First-principles data

Ag_n cluster (n = 5) on a 4H-SiC(0001) slab with all top Si atoms singly H-terminated, lowest-energy flat-lying configuration by r2SCAN+rVV10 (remark: the flat form isn't level) → shortest Ag-Ag distance within the cluster 2.65 Å, shortest distance to a surface H atom 2.10 Å, net Bader charge on the cluster 0.05 e, net Hirshfeld spin moment on the cluster 0.8 μB, adhesion energy against the free cluster frozen in this shape (positive if bound) 0.94 eV